First-principles data

compound, space group, system, theory, lowest optical phonon at the zone centre (negative if imaginary) [cm⁻¹]
CdZnSe2, R3m, -, DFT-LDA, 36.74
SnSiGe2, P-4m2, under uniaxial strain of +1.2% in the [001] direction, DFT (r2SCAN), 49.62